Calculations on interstitial Ag in α-quartz SiO2 (P3221) (net spin 1 μB at charge 0 and 0 μB at charge -1, in a metastable form at charge -1) with HSE06 (remark: one charge is never the lowest (negative U); such values missed their lab check) yield an emission width at 0 K (hole capture at charge -1) of 0.64 eV. Calculations on N on O's site next to a vacancy of O in InGaZnO4 (P2/m) (Ga and Zn ordered in rows, charge 0, spin 1/2, on the O site with 2 Ga and 2 Zn at a mean 1.99 Å and the O site with 2 Ga and 2 Zn at a mean 2.03 Å, about C1 symmetry, nucleus: In with 6 O at 2.16 to 2.24 Å, 4.85 Å from the atom with the most spin) with HSE06 (remark: this charge is never the stable one; the isotropic part lacks core polarization) yield an isotropic ¹¹⁵In hyperfine coupling a of 41.2 MHz and an axial ¹¹⁵In hyperfine coupling b (A∥ = a + 2b) of 0.51 MHz.